DFT results

Formula	Space group	System	Theory	Remark	Calculated largest gap near E<sub>F</sub> [eV]
Cu<sub>2</sub>CdSnSTe<sub>3</sub>	Cm	Cl<sub>Te</sub> center (site 2 of 2), 1/12 substitution	HSE06	doubtful	0.339